Within r2SCAN, LaCo₂Sn₂ (C2/m, No. 12) is found to have an electrons per atom (filled shells, La 5d) of 2.2, a band centre from the Fermi level (filled shells, La 5d) of -2.30 eV, an electrons per atom (filled shells, La 4f) of 0.2, a band centre from the Fermi level (filled shells, La 4f) of -1.42 eV, an electrons per atom (filled shells, Co 3d) of 7.8 and a band centre from the Fermi level (filled shells, Co 3d) of -2.01 eV.
KMnZrSe₃ (Cmcm, No. 63) was studied in r²SCAN+rVV10, where its electrons per atom (filled shells, K 3p) equals 6.0, its band centre from the Fermi level (filled shells, K 3p) equals -14.98 eV, its electrons per atom (filled shells, Mn 3d) equals 5.5, its band centre from the Fermi level (filled shells, Mn 3d) equals -3.37 eV, its electrons per atom (filled shells, Zr 4d) equals 2.9 and its electrons per atom (filled shells, Se 4p) equals 4.8.
Within r2SCAN, Sc₃Fe₈Al (R3m, No. 160) is found to have an electrons per atom (filled shells, Sc 3d) of 2.0, a band centre from the Fermi level (filled shells, Sc 3d) of -1.80 eV, an electrons per atom (filled shells, Fe 3d) of 6.8, a band centre from the Fermi level (filled shells, Fe 3d) of -2.39 eV, an electrons per atom (filled shells, Al 3p) of 2.7 and a band centre from the Fermi level (filled shells, Al 3p) of -3.07 eV.
Sc₈Ru₂Au (Imm2, No. 44) was studied in r2SCAN, where its electrons per atom (filled shells, Sc 3d) equals 1.9, its band centre from the Fermi level (filled shells, Sc 3d) equals -1.41 eV, its electrons per atom (filled shells, Ru 4d) equals 7.6, its band centre from the Fermi level (filled shells, Ru 4d) equals -2.14 eV, its electrons per atom (filled shells, Au 5d) equals 9.5 and its band centre from the Fermi level (filled shells, Au 5d) equals -5.24 eV.
RbPbNbS₄ (P2₁/m, No. 11) was studied in r²SCAN+rVV10, where its electrons per atom (filled shells, S 3p) equals 4.6 and its band centre from the valence band top (filled shells, S 3p) equals -1.71 eV.
Within r2SCAN, Zn2PdF8 (C2/m) is found to have an electrons per atom (filled shells, Zn 3d) of 9.9, a band centre from the valence band top (filled shells, Zn 3d) of -3.31 eV, an electrons per atom (filled shells, Pd 4d) of 7.5, a band centre from the valence band top (filled shells, Pd 4d) of -3.41 eV, an electrons per atom (filled shells, F 2p) of 5.6 and a band centre from the valence band top (filled shells, F 2p) of -2.81 eV.
Within r2SCAN, NiCu3Zn4 (P4/mmm) is found to have an electrons per atom (filled shells, Ni 3d) of 9.0, a band centre from the Fermi level (filled shells, Ni 3d) of -1.89 eV, an electrons per atom (filled shells, Cu 3d) of 9.8, a band centre from the Fermi level (filled shells, Cu 3d) of -3.43 eV, an electrons per atom (filled shells, Zn 3d) of 10 and a band centre from the Fermi level (filled shells, Zn 3d) of -7.74 eV.
Within r²SCAN+rVV10, Ba₅Ge₂Br₂ (Cmce, No. 64) is found to have an electrons per atom (filled shells, Br 4p) of 5.8 and a band centre from the valence band top (filled shells, Br 4p) of -5.35 eV.
LaPd₄In₂Al (R-3m, No. 166) was studied in r2SCAN, where its electrons per atom (filled shells, La 5d) equals 1.9, its band centre from the Fermi level (filled shells, La 5d) equals -2.02 eV, its electrons per atom (filled shells, La 4f) equals 0.1, its band centre from the Fermi level (filled shells, La 4f) equals -1.83 eV, its electrons per atom (filled shells, Pd 4d) equals 9.3 and its band centre from the Fermi level (filled shells, Pd 4d) equals -3.35 eV.
CsRbPtS₂ (Imm2, No. 44) was studied in r²SCAN+rVV10, where its electrons per atom (filled shells, Cs 5p) equals 5.9, its band centre from the valence band top (filled shells, Cs 5p) equals -8.99 eV, its electrons per atom (filled shells, Rb 4p) equals 6.0, its band centre from the valence band top (filled shells, Rb 4p) equals -11.80 eV, its electrons per atom (filled shells, Pt 5d) equals 8.7 and its band centre from the valence band top (filled shells, Pt 5d) equals -2.81 eV.
Within r2SCAN, YCuC (C2/m) is found to have an electrons per atom (filled shells, Y 4d) of 2.1, a band centre from the Fermi level (filled shells, Y 4d) of -3.00 eV, an electrons per atom (filled shells, Cu 3d) of 9.7, a band centre from the Fermi level (filled shells, Cu 3d) of -3.23 eV, an electrons per atom (filled shells, C 2p) of 3.2 and a band centre from the Fermi level (filled shells, C 2p) of -4.83 eV.
Within r2SCAN, Ca₂AuGa₃Al₄ (P-4m2, No. 115) is found to have an electrons per atom (filled shells, Al 3p) of 2.3 and a band centre from the Fermi level (filled shells, Al 3p) of -3.65 eV.